With r2SCAN, we obtain for orthorhombic Ta2TiLiN4 (Pnnm, No. 58) (NSP calculation) an atomic volume of 9.8 Å³ per atom.